Computed values

RPBE ΔSCF on r2SCAN+rVV10 geometries predicts that a Ti atom (bonded to 4 F, and to 2 Si of the surface) of intact adsorbed TiF4 on bare C54-TiSi2(001) (coverage 0.64 per nm²) (remark: its lab check passed, but had no case like this; the thin slab distorts; the surface is metastable, as it has a lower form; its calibration, in a metal, may not carry over; less sure for a transition metal in a compound) has a core-level Ti 2p3/2 binding energy (from the Fermi level, calibrated to one measured line) of 455.57 eV.